Computed values

a C DB with three Si nearest neighbours near the interface of SiO2/4H-SiC, polar faces (0.8 Å into the 4H-SiC from interface 2, the C face, (000-1), of 4H-SiC against SiO2, total charge 0, reaction: C• + HF → C-F + H) was studied in r²SCAN (remark: one path at one site in one model; only H's modes are counted; not checked against measurements), where its zero-point vibrational energy (ZPVE) correction to the forward barrier height, with H equals -0.229 eV, its zero-point energy correction to the forward activation energy, with deuterium equals -0.162 eV, its zero-point contribution to the barrier of the back reaction with hydrogen equals 0.014 eV, its ZPE correction to the reverse activation energy (D) equals 0.010 eV, its ZPE correction to ΔE_rxn with ordinary hydrogen (protium) equals -0.242 eV and its zero-point energy contribution to ΔE of reaction, with deuterium equals -0.171 eV.

A Si dangling bond (backed by three Si, a centre of the Pb family) near the interface of SiO2/Si(001) interface (model 2) (1.2 Å into the Si from interface 2, total charge 0, reaction: Si-H + HF → Si-F + H2) was studied in r²SCAN (remark: one path at one site in one model; the products have a lower arrangement; only H's modes are counted; not checked against measurements), where its zero-point vibrational energy (ZPVE) correction to the forward barrier height, with H equals -0.111 eV, its zero-point energy correction to the forward activation energy, with deuterium equals -0.078 eV, its zero-point contribution to the barrier of the back reaction with hydrogen equals 0.003 eV, its ZPE correction to the reverse activation energy (D) equals 0.002 eV, its ZPE correction to ΔE_rxn with ordinary hydrogen (protium) equals -0.114 eV and its zero-point energy contribution to ΔE of reaction, with deuterium equals -0.080 eV.

normal O site near the interface of an amorphous SiO2 film on amorphous InGaZnO4 (1.5 Å into the amorphous SiO2 from interface 2, total charge +1, reaction: among the atoms of O-H, a step that breaks Ga-O, Zn-O, Zn-O and O-H and forms Ga-O and O-H) was studied in r²SCAN (remark: one path at one site in one model; a more direct path may be much lower; an end point may not be fully relaxed; more than one step, with one saddle converged; only H's modes are counted, with one too many at the saddle; not checked against measurements), where its zero-point vibrational energy (ZPVE) correction to the forward barrier height, with H equals 0.010 eV, its zero-point energy correction to the forward activation energy, with deuterium equals 0.007 eV, its zero-point contribution to the barrier of the back reaction with hydrogen equals 0.002 eV, its ZPE correction to the reverse activation energy (D) equals 0.001 eV, its ZPE correction to ΔE_rxn with ordinary hydrogen (protium) equals 0.007 eV and its zero-point energy contribution to ΔE of reaction, with deuterium equals 0.005 eV.

Within r²SCAN, an As dangling bond with mixed Al/Ga/In back bonds (one of each) near the As-terminated In0.5Ga0.5As(001)/Al2O3 interface (1.1 Å into the In0.5Ga0.5As from interface 1, the upper As-terminated (001) face of In0.5Ga0.5As against Al2O3, total charge 0, reaction: among the atoms of As• + H2O, a step that breaks O-H and forms As-H) (remark: one path at one site in one model; a more direct path may be much lower; may include a change elsewhere in the stack; only H's modes are counted; not checked against measurements) is found to have a zero-point vibrational energy (ZPVE) correction to the forward barrier height, with H of -0.169 eV, a zero-point energy correction to the forward activation energy, with deuterium of -0.120 eV, a zero-point contribution to the barrier of the back reaction with hydrogen of -0.097 eV, a ZPE correction to the reverse activation energy (D) of -0.068 eV, a ZPE correction to ΔE_rxn with ordinary hydrogen (protium) of -0.073 eV and a zero-point energy contribution to ΔE of reaction, with deuterium of -0.052 eV.

Si dangling bond back-bonded to two N and one O near the Si2N2O/Si(001) interface (3.4 Å into the amorphous Si2N2O from interface 2, total charge 0, reaction: Si• + H2 → Si-H + H) was studied in r²SCAN (remark: one path at one site in one model; the released atom ends up bonded, not free; the products have a lower arrangement; only H's modes are counted; not checked against measurements), where its zero-point vibrational energy (ZPVE) correction to the forward barrier height, with H equals -0.124 eV, its zero-point energy correction to the forward activation energy, with deuterium equals -0.088 eV, its zero-point contribution to the barrier of the back reaction with hydrogen equals -0.194 eV, its ZPE correction to the reverse activation energy (D) equals -0.137 eV, its ZPE correction to ΔE_rxn with ordinary hydrogen (protium) equals 0.070 eV and its zero-point energy contribution to ΔE of reaction, with deuterium equals 0.050 eV.

Within r²SCAN, an Ga3≡N• dangling bond near the Si₃N₄/polar GaN interfaces (1.0 Å into the GaN from interface 2, the N face, (000-1), of GaN against Si3N4, total charge 0, reaction: among the atoms of N• + H2, a step that breaks N-Si and forms N-H and Si-N) (remark: one path at one site in one model; a more direct path may be much lower; only H's modes are counted; not checked against measurements) is found to have a zero-point vibrational energy (ZPVE) correction to the forward barrier height, with H of -0.008 eV, a zero-point energy correction to the forward activation energy, with deuterium of -0.006 eV, a zero-point contribution to the barrier of the back reaction with hydrogen of -0.217 eV, a ZPE correction to the reverse activation energy (D) of -0.153 eV, a ZPE correction to ΔE_rxn with ordinary hydrogen (protium) of 0.209 eV and a zero-point energy contribution to ΔE of reaction, with deuterium of 0.148 eV.

Within r²SCAN, an O vacancy near the a-Al2O3/c-In2O3(001) (bixbyite) interface (1.2 Å into the amorphous Al2O3 from interface 1, total charge +1, reaction: H in the O vacancy → the vacancy + H on a nearby anion) (remark: one path at one site in one model; may include a change elsewhere in the stack; only H's modes are counted; not checked against measurements) is found to have a zero-point vibrational energy (ZPVE) correction to the forward barrier height, with H of -0.072 eV, a zero-point energy correction to the forward activation energy, with deuterium of -0.051 eV, a zero-point contribution to the barrier of the back reaction with hydrogen of -0.170 eV, a ZPE correction to the reverse activation energy (D) of -0.120 eV, a ZPE correction to ΔE_rxn with ordinary hydrogen (protium) of 0.097 eV and a zero-point energy contribution to ΔE of reaction, with deuterium of 0.069 eV.

Within r²SCAN, regular Al-O bonding site near the all-amorphous interface of Al2O3 on InGa3Zn2O8 (1.9 Å into the amorphous Al2O3 from interface 1, total charge 0, reaction: Al-O + H2 → Al-H + H-O) (remark: one path at one site in one model; the bonds that change differ from those named; the end is hardly a minimum; only H's modes are counted, with one too many at the saddle; not checked against measurements) is found to have a zero-point vibrational energy (ZPVE) correction to the forward barrier height, with H of -0.067 eV, a zero-point energy correction to the forward activation energy, with deuterium of -0.047 eV, a zero-point contribution to the barrier of the back reaction with hydrogen of -0.039 eV, a ZPE correction to the reverse activation energy (D) of -0.028 eV, a ZPE correction to ΔE_rxn with ordinary hydrogen (protium) of -0.028 eV and a zero-point energy contribution to ΔE of reaction, with deuterium of -0.020 eV.

Within r²SCAN, an N dangling bond (backed by two Si and one Al) near the interface of Si3N4 on the polar faces of Al0.25Ga0.75N (1.2 Å into the amorphous Si3N4 from interface 1, the metal face, (0001), of Al0.25Ga0.75N against Si3N4, total charge 0, reaction: N-H + H′2 → N-H′ + HH′) (remark: one path at one site in one model; an end point may not be fully relaxed; more than one step, with one saddle converged; the path dips below its end; only H's modes are counted; not checked against measurements) is found to have a zero-point vibrational energy (ZPVE) correction to the forward barrier height, with H of -0.137 eV, a zero-point energy correction to the forward activation energy, with deuterium of -0.097 eV, a zero-point contribution to the barrier of the back reaction with hydrogen of -0.138 eV, a ZPE correction to the reverse activation energy (D) of -0.097 eV, a ZPE correction to ΔE_rxn with ordinary hydrogen (protium) of 0.000 eV and a zero-point energy contribution to ΔE of reaction, with deuterium of 0.000 eV.

Si dangling bond back-bonded to two Si and one O near the HfO2/Si(001) interface (0.6 Å into the Si from interface 2, the lower (001) face of Si against HfO2, total charge 0, reaction: Si-H → H in one of that atom's back bonds) was studied in r²SCAN (remark: one path at one site in one model; only H's modes are counted; the same calculation in HSE06 missed its lab check), where its zero-point vibrational energy (ZPVE) correction to the forward barrier height, with H equals -0.061 eV, its zero-point energy correction to the forward activation energy, with deuterium equals -0.043 eV, its zero-point contribution to the barrier of the back reaction with hydrogen equals -0.041 eV, its ZPE correction to the reverse activation energy (D) equals -0.029 eV, its ZPE correction to ΔE_rxn with ordinary hydrogen (protium) equals -0.020 eV and its zero-point energy contribution to ΔE of reaction, with deuterium equals -0.014 eV.